Formula  Symmetry  Theory  E_hull [meV atom⁻¹]  E_coh per atom [eV atom⁻¹]  Density [g/cc]
TiLa2Rb2S6  No. 12  r²SCAN+rVV10  106  4.97  3.52